r2SCAN predicts that Li₅AuO₄ (space group C2/m, no. 12) has a modulus of rigidity of 44 GPa and a modulus of elasticity of 112 GPa. r2SCAN predicts that PdPt₃Sc₄O₁₄ (space group Pmna, no. 53) has a modulus of rigidity of 115 GPa and a modulus of elasticity of 294 GPa.